Calculated properties

Compound & Symmetry & Method & Remark & Energy difference ΔE with respect to the I41/amd phase [meV per atom] \\
\hline
monoclinic lutetium orthovanadate & P2/c, no. 13 & DFT-LDA & - & 38.88 \\
orthorhombic scandium vanadate & Cmcm, no. 63 & LDA+U & doubtful: it includes the strain energy of another functional's geometry & 30.68 \\
YVO4 & Cmcm & PET-OMat-S (machine-learned potential) & - & 67.95 \\
hexagonal strontium disilicide & P6_3/mmc, no. 194 & WC & doubtful: it includes the strain energy of another functional's geometry & 38.01 \\